First-principles data

| Compound | Space group | Case | Method | Result | observed |
|---|---|---|---|---|---|
| tilasite (CaMgAsO4F) | - | at 12 GPa | r²SCAN | lowest optical phonon at the zone centre (negative if imaginary) 62.58 cm⁻¹; mean electronic relative permittivity 2.898; long-wavelength refractive index (mean over directions) 1.702 | CaMgAsO4F (tilasite, C2/c) at ambient pressure: refractive index = 1.66 (single crystal, at 589 nm, single listed index) |
| hexagonal Ti3Ru2In3 | P-62m | - | HSE06 | energy of formation -0.44 eV per atom | - |